DFT results

Calculations on AsGeHRb2 in P2_1/m with HSE06 yield a calculated bandgap of 0.9 eV.
Calculations on L12 FePt3 in Pm-3m (+1.6% strain applied along the [111] axis) with SCAN (remark: not the ground state) yield a total magnetic moment per atom of 1.2 μ_B/atom. As measured, unstrained FePt3 (disordered fcc, Fm-3m) has a saturation moment per atom of 1 μB (disordered by cold working, low temperature).
Calculations on Ba2MnO6Pb in P-3m1 (up-up-down spin configuration) with r2SCAN yield a max. atomic spin moment ms of 2.835 Bohr magnetons.
Calculations on Ge2SiZr in Pmm2 with SCAN (remark: doubtful: it includes the strain energy of another functional's geometry) yield an enthalpy of formation of 0.3 eV per atom.
With r2SCAN, we obtain for NiPt7 in Fm-3m (-3% strain applied along the [111] axis) an electronic DOS in a window of about ±0.2 eV centered on the Fermi energy of 1.413 states/eV per atom, a spin polarization P close to the Fermi level of -30.04 % and a max. atomic spin moment ms of 1.106 Bohr magnetons.
Calculations on Co3NiSi4Zr4 in I-42m (ε_biax = +1.5% in the (001) plane) with PBEsol yield a volume of 16 A^3/atom.
Calculations on Ca2SSb2Sr2 in I4/mmm (+4.5% shear deformation between [001] and [110]) with HSE06 yield a calculated lowest direct band-gap energy E_dir of 1.704 eV, a directionally averaged hole effective mass (harmonic mean) of 0.344 m_e, an E_strained − E_unstrained of 4.095 meV/atom and a shear stress of 0.882 GPa.
With HSE06, we obtain for BiCl6InNa2 in R3 an effective mass of electrons of 1.24 m_e.